DFT results

At the r2SCAN+rVV10 level, the thulium lead telluride Tm2PbTe (#166) shows a formation energy of -1.10 eV/atom.